Q: What does transition-state theory on r²SCAN-D4//PBE0-D3(BJ) give for the gas-phase reaction InMe2(NiPr2) → InHMe2 + iPrN=CMe2 (remark: not checked against measurements)?
A: The decadic logarithm of k∞ in s⁻¹ at a temperature of 200 °C is 1.5.

Task: estimate the transition-state theory on CCSD(T)//PBE0-D3(BJ) result for the gas-phase reaction CoHF → Co + HF (remark: not checked against measurements; a large T1 diagnostic; the program warned about an electronic state).
Answer: decadic logarithm of k∞ in s⁻¹ at a temperature of 200 °C -12.1, decadic logarithm of k∞ in s⁻¹ at a temperature of 300 °C -7.5 and decadic logarithm of k∞ in s⁻¹ at a temperature of 400 °C -4.4